* Cu₄Ge₂Ti₃ (10-10) surface in P-62m, thickness t = 10.6 Å: hybrid DFT (HSE06) work function 3.62 eV
* CrRh2 in Cmcm, (010) surface, 6.8 Å film: r²SCAN+rVV10 work function 5.06 eV
* Ba₄InO (001) surface in I4₁/a, thickness t = 9.0 Å: vdW-DF work function 0.39 eV
* Cr₄Ga (101) surface in I4/m, thickness t = 7.9 Å: TM work function 3.79 eV
* CHf₂Mg (11-20) surface in R3m, thickness t = 8.1 Å: BEEF-vdW work function 3.59 eV
* CoLa₄Te₂ (100) surface in I4/mmm, thickness t = 9.7 Å: r²SCAN+rVV10 work function 2.71 eV
* NiTeS in P3m1, sheet, 2 layers: HSE06+D3(BJ) (remark: doubtful) work function 4.32 eV
* Cu₄MgP₂, film with its surfaces parallel to the (001) planes, ~9 Å thick, indexed on the ordered crystal's axes: DFT-LDA work function 5.09 eV
* AsSb₃Sc₆Se₂ (010) surface in C2/m, thickness t = 5.9 Å: DFT (r2SCAN) work function 3.81 eV
* FeNbS₅ in P2₁/m, freestanding sheet, 2-layer: r²SCAN+rVV10 (remark: doubtful: the cell isn't fully relaxed) work function 4.92 eV
* In₃PdSc₄, film with its surfaces parallel to the (110) planes, thickness ≈ 9 Å, indices referred to the ordered cell, Tl substituted for the outermost In: DFT (r2SCAN) work function 3.73 eV
* Hf2ZrC2N in P3m1, (11-20) surface, 9.8 Å film: rVV10 work function 3.66 eV
* SrScIn, (100) film, about 7 Å thick (on the ordered crystal's own axes): hybrid DFT (HSE06) work function 3.40 eV
* Cu₂Si₂Yb (100) surface in I4/mmm, thickness t = 3.9 Å: hybrid DFT (HSE06) work function 3.97 eV
* GdNiAl in P-62m, (10-10) surface, 5.9 Å film: PBEsol+SOC work function 2.89 eV
* LaRhScSi₂ (100) surface in I-4m2, thickness t = 8.3 Å: hybrid DFT (HSE06) work function 3.32 eV